First-principles data

At the DFT (r2SCAN) level, LuCuB5O10 (space group Ibam, No. 72) shows a nearest neighbours (B–O) of 1.34 Å, a nearest neighbours (Cu–O) of 1.97 Å and a nearest neighbours (Lu–O) of 2.22 Å.
According to r²SCAN+U, EuPt2Si2 (space group P4/nmm, No. 129) has a mean spins with what they induce (Eu) of 7.1 μB.
At the r²SCAN+rVV10 level, La6AsTe3S2 (space group C2/m, No. 12) shows a quadrupole coupling size (S) of 0.196 MHz and a highest NQR line (S) of 0.100 MHz.
At the r²SCAN+rVV10 level, K3YPu2S6 (space group C2/m, No. 12) shows a volume of 26 Å³/atom.